First-principles data

monoclinic Ni₂MnSc₂ (space group C2/m), Fe substitutional on Ni (Fe_Ni), site fraction 1/12 by r2SCAN -> density of states within about 0.4 eV of the Fermi level 0.722 states/eV per atom, spin polarisation near the Fermi level -2.14 %, net spin moment of the cell 1.509 μB, largest spin moment on one atom 3.833 μB
orthorhombic NiZrGe (space group Pnma) by PBEsol -> density of states within about 0.4 eV of the Fermi level 0.482 states/eV per atom
cubic Cd₃Zr(111) slab (space group Pm3̄m), film 10.0 angstroms in thickness by PBEsol -> surface energy 1.18 J/m²
RuIr2Co, (100) film, about 8 Å thick ({110} on the underlying tetragonal axes), with Ni for the outermost Ru by PBEsol (remark: doubtful) -> work function 5.24 eV
monoclinic CoFCl (space group P2₁/m) by LDA+U -> largest spin moment on one atom 2.509 μB
tetragonal WNbGe₂Si₂ (space group P4mm) by HISS -> density of states within about 0.4 eV of the Fermi level 0.197 states/eV per atom
monoclinic ordered GeS₁.₅Se₀.₅ (space group Cm), P substitutional on S (P_S) (site 2 of 3), with 16.7% phosphorus by M05 -> calculated widest gap near the Fermi level 2.299 eV, calculated gap between filled and empty levels 2.299 eV, net spin moment of the cell 1 μB, largest spin moment on one atom 0.349 μB
trigonal ordered In₀.₂₅Ga₀.₇₅Te₀.₇₅S₀.₂₅ (space group P3m1), neutral vacant Ga site (Va_Ga) (site 2 of 3), supercell size: 32 atoms, reference: pure elements by r2SCAN+D3(BJ) (remark: doubtful: it includes the strain energy of another functional's geometry) -> formation energy 2.41 eV
trigonal ScLuLa₂O₆(112̄0) slab (space group P3m1), film 5.6 angstroms in thickness by r2SCAN+rVV10 -> electron affinity 1.18 eV
tetragonal gallium phosphide (GaP) (space group P4₂/mnm), (100) surface plane, film 13.3 angstroms in thickness by MVS -> electron affinity 3.89 eV; vs observed: GaP (F-43m): electron affinity 3.4 eV ((100) face, cleaned and annealed surface, UV photoemission)
cubic CuPdIrTi (space group F4̄3m), Co substitutional on Ir (Co_Ir), site fraction 1/8 by PBEsol -> lattice constant a 6.017 Å, mean distance from the doped site to its 8 nearest neighbours 2.552 Å, change in volume per atom -0.873 %
hexagonal ordered Hf₂In₀.₅Ga₀.₅N(112̄0) slab (space group P6̄m2), film 6.4 angstroms in thickness by HSE06 -> calculated band gap 0.00 eV
monoclinic ordered AlTa₀.₅Nb₀.₅O₄ (space group Cm), neutral vacant O site (Va_O) (site 6 of 8), 36 atoms per supercell by HSE06 -> mean outward shift of the defect site's first shell of neighbours 0.064 Å, largest shift of a host atom 0.122 Å
stannite-type HgCu₂SiTe₄(100) slab, film 12.2 angstroms in thickness by LDA (remark: doubtful: it includes the strain energy of another functional's geometry) -> surface energy 0.89 J/m²
RbK2Cl3 (space group Immm) by PBEsol -> volume 31.7 Å³ per atom
orthorhombic RuPuB₄ (space group Cmmm), Sc substitutional on Pu (Sc_Pu), site fraction 1/4 by PBEsol (remark: not the ground state) -> lattice constant a 7.285 Å, lattice constant b 9.316 Å, lattice constant c 3.448 Å, mean distance from the doped site to its 18 nearest neighbours 2.747 Å, change in volume per atom -1.661 %